DFT results

When WMoRu5Ir [P1] is calculated with MACE-MPA-0 (machine-learned potential), the formation energy from the elements is -0.14 eV/atom.

When AgGaSe2O8 [C2/m] (+3.6% strain along [001], no Poisson relaxation) is calculated with LDA, the effective mass of electrons is 0.41 m_e.

We ran r²SCAN+rVV10 on WOBr2I2 [P-1] (P-1 ordering, 71% unlike pairs) and found that its effective mass of electrons is 0.44 m_e.

We ran PBEsol on V2C [P-3m1] (remark: doubtful) and found that its average band velocity magnitude at E_F is 1.989 10⁵ m/s.